{"compound": "N1 Sn1 Zr3", "space_group": "Cmcm, orthorhombic", "system": "germanium dopant on a tin site (GeSn), 1 in every 6 substituted", "method": "r2SCAN-L", "remark": "doubtful: it includes the strain energy of another functional's geometry", "energy of substitution [eV]": -0.53}
{"compound": "Mo1 Pt2", "space_group": "Cmcm, orthorhombic", "system": "tungsten dopant on a molybdenum site (WMo), 1 in every 12 substituted", "method": "DFT-r2SCAN", "energy of substitution [eV]": 0.08}
{"compound": "Al5 Mo1", "space_group": "P6_322, hexagonal", "system": "sodium dopant on an aluminum site (NaAl) (site 1 of 3), 1 in every 40 substituted", "method": "DFT-PBEsol", "energy of substitution [eV]": 2.14}
{"compound": "Pd2Si", "space_group": "P31m", "system": "Cd substituting for Pd (11-fold site), 1 in 18", "method": "DFT-HSE06", "remark": "doubtful: it includes the strain energy of another functional's geometry", "energy of substitution [eV]": 1.35}